formula, space group, functional, superconducting temperature by anisotropic Eliashberg theory [K]
Ac2 I1 P1, R-3m, anisotropic Eliashberg theory in PBEsol, 0.0
CsCl-type LuPd, Pm-3m, anisotropic Eliashberg theory in PBEsol, 0.0
Pt1 Sn1 Yb1, P-62m, anisotropic Eliashberg theory in PBEsol, 0.0
B1 Be1 Ca1 Ir3, P-6m2, anisotropic Eliashberg theory in PBEsol, 0.5
C1 Nb2 P1, P63/mmc, anisotropic Eliashberg theory in PBEsol, 0.6
RuIrBe2, Fm-3m, anisotropic Eliashberg theory in PBEsol, 4.7
Ge1 Ir1 Li1 Sc1, F-43m, anisotropic Eliashberg theory in PBEsol, 2.4
In3 Mg1, Pm-3m, anisotropic Eliashberg theory in PBEsol, 1.1